DFT results

formula & space group & system & functional & remark & result \\
\hline
InGa4Al & C2/m & (100) surface, 13.5 Å film & HSE06 & doubtful: it includes the strain energy of another functional's geometry & surface energy 0.46 J/m² \\
SrAgBi & P6$_3$mc, No. 186 & - & MACE-MPA-0 (machine-learned potential) & - & formation energy -0.62 eV per atom \\